Calculated properties

At the PBEsol level, a (110) slab of FePd8 intermetallic (I4/mmm) (11.6 Å film) shows a DOS within ~0.2 eV of EF of 1.113 states/eV per atom, a spin polarization ratio near the Fermi energy of -17.25 % and a largest single-site spin moment (m_max) of 3.367 μ_B. At the HSE06 level, a (100) slab of lanthanum nickel silver silicide LaNiAgSi2 (P4/nmm) (8.3 Å film) shows a DOS within ~0.2 eV of EF of 0.463 states/eV per atom. At the HSE06 level, a (10-10)-cut slab of Sr2CaAg6 intermetallic (about 7 Å thick ({11-20} on the underlying hexagonal axes), with Au for the outermost Ag) shows a DOS within ~0.2 eV of EF of 0.236 states/eV per atom. At the r2SCAN+SOC level, the (110) surface of TaRh4Al5 (P4/mmm) (8.3 Å film) shows a DOS within ~0.2 eV of EF of 0.461 states/eV per atom.